- VMoTeSe₃ [P3m1, #156]: r2SCAN+rVV10 formation energy from the elements -0.67 eV/atom
- AcCrRuO₆ [C2, #5]: r2SCAN+U formation energy from the elements -2.28 eV/atom
- Rb₂K₂PdO₄ [C2/m, #12]: r2SCAN formation energy from the elements -1.12 eV/atom
- CuPdBr₆ [C2/m, #12]: r2SCAN+rVV10 formation energy from the elements -0.30 eV/atom
- TiRh₄Zn₂In [P4/mmm, #123]: r2SCAN formation energy from the elements -0.69 eV/atom
- C₇H₁₀N₂O₂ [P1̄, #2]: r2SCAN+rVV10 formation energy from the elements -0.34 eV/atom
- Ag₂MnSiSe₄ [I4̄2m, #121]: r2SCAN+rVV10 formation energy from the elements -0.44 eV/atom
- SrZnSb [C2/m, #12]: r2SCAN+rVV10 formation energy from the elements -0.77 eV/atom
- HfZnIn2 [P4/mmm]: r2SCAN formation energy from the elements -0.20 eV/atom
- Hf3TaAl8 [R3m]: r2SCAN formation energy from the elements -0.44 eV/atom
- Mn2TaGa [P4/mmm]: r2SCAN formation energy from the elements -0.12 eV/atom
- Ca₂TaIr₄Si₃ [P4̄m2, #115]: r2SCAN formation energy from the elements -0.90 eV/atom
- BaVO₃(IO₃) [P1, #1]: r2SCAN formation energy from the elements -1.93 eV/atom
- Ba₂CuUO₆ [I4/m, #87]: r2SCAN+U formation energy from the elements -2.92 eV/atom
- BaPdPtIn₅ [Imm2, #44]: r2SCAN formation energy from the elements -0.63 eV/atom
- Tl₃LaSb₂Se₆ [C2/m, #12]: r2SCAN+rVV10 formation energy from the elements -0.80 eV/atom